DFT results

Q: What does DFT (r2SCAN) give for a neutral tin vacancy (V_Sn) in Yb₂SnGe₂ (#127) (calculated in a cell of 30 atoms)?
A: The mean outward NN displacement Δr around the defect is -0.076 Å and the max. displacement of host atoms is 0.118 Å.

Q: What does DFT (PBEsol) give for a neutral iridium vacancy (V_Ir) (next to 4 Ga, 4 Ir and 4 Mn) in Mn₃Ir₄Ga (#47) (calculated in a cell of 32 atoms) (remark: doubtful)?
A: The mean outward NN displacement Δr around the defect is -0.025 Å and the max. displacement of host atoms is 0.081 Å.

Q: What does DFT (r2SCAN) give for a neutral zirconium vacancy (V_Zr) (11-fold site) in Zr₃Pd₄Sb₄ (#1) (calculated in a cell of 33 atoms)?
A: The mean outward NN displacement Δr around the defect is -0.007 Å and the max. displacement of host atoms is 0.132 Å.

Task: estimate the DFT (r2SCAN) result for a neutral O vacancy in SrLa2AlO (P4/mmm) (30-atom cell).
Answer: mean outward NN displacement Δr around the defect 0.041 Å and max. displacement of host atoms 0.064 Å

Task: estimate the DFT (r2SCAN) result for a neutral iridium vacancy (V_Ir) (site 1 of 4) in Cr₂Ir₉Ni (#123) (calculated in a cell of 48 atoms) (remark: doubtful).
Answer: mean outward NN displacement Δr around the defect -0.024 Å and max. displacement of host atoms 0.036 Å

Q: What does DFT (r2SCAN) give for a neutral aluminum-on-arsenic antisite defect (Al_As) (site 3 of 7) in ordered Ga₀.₈₇₅Al₀.₁₂₅As₀.₈₇₅Sb₀.₁₂₅ (#160) (calculated in a cell of 48 atoms)?
A: The mean outward NN displacement Δr around the defect is 0.066 Å and the max. displacement of host atoms is 0.095 Å.

Q: What does DFT (r2SCAN) give for a neutral hafnium vacancy (V_Hf) (site 1 of 2) in YHf₃N₄ (#194) (calculated in a cell of 48 atoms)?
A: The mean outward NN displacement Δr around the defect is 0.107 Å and the max. displacement of host atoms is 0.114 Å.

Q: What does DFT (PBEsol) give for a neutral nickel-on-cobalt antisite defect (Ni_Co) in CoNi₆Sb (#123) (calculated in a cell of 32 atoms)?
A: The mean outward NN displacement Δr around the defect is 0.008 Å and the max. displacement of host atoms is 0.012 Å.

Task: estimate the DFT (r2SCAN) result for a neutral Ir vacancy in Zr4IrGa (I422) (24-atom cell).
Answer: mean outward NN displacement Δr around the defect 0.012 Å and max. displacement of host atoms 0.044 Å

Q: What does DFT (r2SCAN) give for a neutral arsenic vacancy (V_As) (next to 3 Au and 6 Ca) in CaAuAs (#157) (calculated in a cell of 27 atoms)?
A: The mean outward NN displacement Δr around the defect is -0.062 Å and the max. displacement of host atoms is 0.126 Å.

Q: What does DFT (r2SCAN) give for a neutral Pd vacancy (next to 4 La and 8 Pd) in LaPd6In (P4/mmm) (32-atom cell)?
A: The mean outward NN displacement Δr around the defect is -0.015 Å and the max. displacement of host atoms is 0.084 Å.

Task: estimate the DFT (PBEsol) result for a neutral manganese-on-palladium antisite defect (Mn_Pd) (next to 10 Fe and 2 Mn) in Mn₅Fe₇Pd₂Ni₂ (#6) (calculated in a cell of 32 atoms) (remark: doubtful).
Answer: mean outward NN displacement Δr around the defect -0.063 Å and max. displacement of host atoms 0.097 Å